Ti5Cu3Al2 [P3m1], neutral Al vacancy (site 1 of 2), 40-atom cell by DFT-HSE06 → density of states N(E) averaged over approximately EF ± 0.4 eV 0.564 states/eV per atom
orthorhombic CePdIn4 [Cmcm, orthorhombic], (110) face, 4.4 Å thick film by DFT-PBEsol → work function Φ 3.84 eV
tetragonal Ba2VS4 [I4/mmm, tetragonal], (001) face, 15.6 Å thick film by DFT-HSE06 → magnetization M 0.14 μ_B/atom
monoclinic Mg2Zn3O5 [C2, monoclinic] by DFT-HSE06 → cell parameter a 10.18 angstrom, unit-cell edge length b 4.565 angstrom, cell parameter along the c axis 7.203 angstrom, crystallographic density Dx 4.538 g cm⁻³, average nearest-neighbor distance 1.970 angstrom, angle between the a and c axes of the conventional cell 134.8 degrees
monoclinic CaC2N2S2 [C2/c, monoclinic], Y replacing Ca (YCa), with 12.5% yttrium by DFT-PBEsol (remark: doubtful) → M_tot per cell 0.250 Bohr magnetons, maximum site-projected spin moment 0.038 Bohr magnetons
Ca3Au8Sn3 [P-1], neutral Au-on-Sn antisite (8-fold site), 28-atom cell, from the pure elements by DFT-PBEsol → defect formation energy 0.38 eV
orthorhombic NbW3Mo8 [Cmmm, orthorhombic] by DFT-HSE06 (remark: doubtful: it includes the strain energy of another functional's geometry) → ΔEf -0.03 eV atom⁻¹
tetragonal Nb4ZnSi [P4/mcc, tetragonal], Al replacing Si (AlSi), substituted fraction x = 1/4 by DFT-r2SCAN → density of states N(E) averaged over approximately EF ± 0.4 eV 0.673 states/eV per atom
cubic Sr2MgZn [Fm-3m, cubic], Ag replacing Mg (AgMg), substituted fraction x = 1/8 by r²SCAN+D3(BJ) → density of states N(E) averaged over approximately EF ± 0.4 eV 0.758 states/eV per atom
rhombohedral Pd2NiAu [R-3m, rhombohedral] by AM05 → magnetization M 0.31 μ_B/atom
triclinic BaSn2Te3 [P-1, triclinic], (010) face, 7.0 Å thick film by GW (G0W0@r²SCAN) → computed band gap 1.48 eV
orthorhombic Rh21NiPt2 [Immm, orthorhombic] by DFT-PBEsol → ΔEf 0.01 eV atom⁻¹
monoclinic Mo3VTe2Se6 [Pm, monoclinic] by r²SCAN+D3(BJ) → crystallographic density Dx 6.913 g cm⁻³, average nearest-neighbor distance 2.541 angstrom, cell parameter a 5.845 angstrom, unit-cell edge length b 3.368 angstrom, cell parameter along the c axis 13.03 angstrom, angle between the a and c axes of the conventional cell 90.04 degrees
tetragonal Cs2MoOF5 [I4mm, tetragonal], (100) face, 6.4 Å thick film by r²SCAN+D3(BJ) → magnetization M 0.11 μ_B/atom
HfNbWC3 [P3m1], (11-20) surface, 6.3 Å film by DFT-r2SCAN → E_surf 3.08 J/m2
CaAlSi [I41md] by HSE12 → density of states N(E) averaged over approximately EF ± 0.4 eV 0.259 states/eV per atom